Computed values

At the PBE+D3(BJ) level, ordered In0.5Ga0.5Se (P-6m2) shows a lattice constant a of 3.895 Å and a lattice constant c of 16.37 Å.